First-principles data

Task: estimate the rev-vdW-DF2 result for the band of the bend of OH bonded to two Al (the highest in wavenumber of 3 such; one mode per cell) at the reacting site before the step O-H* + SiCl4 → O-SiCl3* + HCl on hydroxylated (0001) surface of α-Al2O3 at a bridging OH coverage of 15.3 nm⁻² (1.4 nm² cell) (remark: not checked against measurements).
Answer: infrared intensity (per cell, field normal to the surface) 2.3 km/mol

Task: estimate the harmonic transition-state theory on r2SCAN+rVV10//rev-vdW-DF2 result for the reaction SiCH3* → CH3* + Si* on Ru/Si-terminated CsCl-type RuSi(110) (remark: the same calculation in rev-vdW-DF2 missed its lab check on barriers).
Answer: log10 of the forward rate constant in s⁻¹ (200 °C) -5.4, log10 of the forward rate constant in s⁻¹ (300 °C) -2.4, log10 of the forward rate constant in s⁻¹ (400 °C) -0.2 and log10 of the backward rate constant in s⁻¹ (300 °C, per site at unit coverages) 7.9